surface reaction CH3C(C)C(C)CH_ads → CH2C(C)C(C)CH_ads + H_ads on single-crystal Ru(10-11) by rev-vdW-DF2 -> TS C···H distance (bond cleavage) 1.53 Å, imaginary frequency of the transition state (magnitude, rigid slab) 967 cm-1, net charge on the adsorbate at the saddle point (Bader partitioning) -1.52 e, ZPE correction to E_a,fwd -0.14 eV